At the harmonic transition-state theory on r²SCAN+rVV10//rev-vdW-DF2 level, the reaction Ru(C6H6)(chd)* → Ru(cyclo[CCHCHCHCHCH])(chd)* + H* on Ru(10-11) (chd: 1,3-cyclohexadiene) (remark: the same calculation in rev-vdW-DF2 missed its lab check on barriers) shows a log10 of the forward rate constant in s⁻¹ (200 °C) of 9.6, a log10 of the forward rate constant in s⁻¹ (300 °C) of 10.3, a log10 of the forward rate constant in s⁻¹ (400 °C) of 10.9, a log10 of the backward rate constant in s⁻¹ (300 °C, per site at unit coverages) of -20.7 and a log10 of the reaction probability per collision from the gas (300 °C) of 0.0. At the harmonic transition-state theory on rev-vdW-DF2 level, the reaction Rh(MeCp)* + H* → Rh* + MeCpH* on Rh(211) (MeCpH: 1-methylcyclopentadiene) (remark: this method missed its lab check on barriers; the saddle is only one stage's, and another may be higher; the barrier may be too low, as DFT didn't follow the whole path; DFT didn't follow the whole path) shows a log10 of the forward rate constant in s⁻¹ (200 °C, per site at unit coverages) of -4.0, a log10 of the forward rate constant in s⁻¹ (300 °C, per site at unit coverages) of -1.2, a log10 of the forward rate constant in s⁻¹ (400 °C, per site at unit coverages) of 0.8 and a log10 of the backward rate constant in s⁻¹ (300 °C, per site at unit coverages) of 3.4. At the harmonic transition-state theory on optB88-vdW//rev-vdW-DF2 level, the reaction of adsorbed Cp with adsorbed atomic O to form adsorbed cyclo[CCHCHCHCH] and adsorbed OH on Mo(111) (remark: the same calculation in rev-vdW-DF2 missed its lab check on barriers; the barrier may be far too high, as the path may not begin at the reactant's lowest pose) shows a log10 of the forward rate constant in s⁻¹ (200 °C, per site at unit coverages) of -0.4, a log10 of the forward rate constant in s⁻¹ (300 °C, per site at unit coverages) of 1.9, a log10 of the forward rate constant in s⁻¹ (400 °C, per site at unit coverages) of 3.5 and a log10 of the backward rate constant in s⁻¹ (300 °C, per site at unit coverages) of 7.0.